DFT results

1. BRbSe3 [P21/c]: r2SCAN+rVV10 stiffness matrix element C11 27.7 GPa, stiffness matrix element C12 11.7 GPa, stiffness matrix element C13 11.4 GPa, stiffness matrix element C22 33.1 GPa, stiffness matrix element C23 8.4 GPa, stiffness matrix element C33 55.6 GPa
2. LiYb2Cl5 [C2/c]: r2SCAN stiffness matrix element C46 -0.2 GPa
3. ScNiSn [Pnma]: r2SCAN stiffness matrix element C44 40.0 GPa, stiffness matrix element C55 51.4 GPa, stiffness matrix element C66 45.6 GPa
4. CaLa2O6V [P21/c]: r2SCAN+U stiffness matrix element C46 5.1 GPa